{"formula": "SrNbNO₂", "sg": "Ima2", "xc": "r2SCAN", "lowest optical phonon at the zone centre (negative if imaginary) [cm⁻¹]": -81.76}